DFT results

Ga vacancy-3H complex in the near-interface region of Al2O3 on GaN(0001), in the GaN, 0.8 Å away from interface 1 with Al2O3, gallium face (0001)
functional: DFT-r2SCAN
remark: one site in one model; not checked against measurements
binding energy (positive if bound) relative to 3 separate atoms of interstitial H 5.1 Å into the GaN (Fermi level at mid-gap of GaN): 9.43 eV